Task: estimate the HSE result for W_i in monoclinic HfO2 (total magnetization (μB): 0 for q = +2, 1 for q = +1) (remark: such barriers missed their lab check, and real ones can be far lower).
Answer: classical capture barrier from the configuration-coordinate curves (electron capture at charge +2) 0.09 eV and Marcus capture barrier (electron capture at charge +2) 0.04 eV